Simulation summary

Compound	System	Theory	Remark	Result
amorphous SiO2 surface with an OH density of 4.1 nm⁻²	SiH3(NSi2H6) adsorbed, 1.45 nm² supercell	r2SCAN+rVV10	one patch of a glass that a learned potential made; the slab has a lower form	change in the cell's dipole moment on adsorption (positive if its positive end points outward) -0.03 e Å; zero-point correction to the adsorption energy 0.05 eV; harmonic entropy of adsorption (250 °C, 1 bar) -177 J/(mol K)
a-Si3N4 with 4.3 NH2/nm² and 4.3 NH/nm²	H2O adsorbed on a full inhibitor layer of acetylacetone (enol) (bound by Hacac + NH2* → C5H7O2* + NH3; 3.4 per nm²), 1.16 nm² supercell	r2SCAN+rVV10	one patch of a glass that a learned potential made; the slab has a lower form	change in the cell's dipole moment on adsorption (positive if its positive end points outward) -0.27 e Å; zero-point correction to the adsorption energy 0.08 eV; harmonic entropy of adsorption (250 °C, 1 bar) -130 J/(mol K)
W(110) (clean surface)	methoxytrimethylsilane adsorbed, 1.13 nm² supercell	r2SCAN+rVV10	-	change in the cell's dipole moment on adsorption (positive if its positive end points outward) 0.85 e Å; change in work function on adsorption -1.36 eV; zero-point correction to the adsorption energy 0.00 eV; harmonic entropy of adsorption (250 °C, 1 bar) -193 J/(mol K)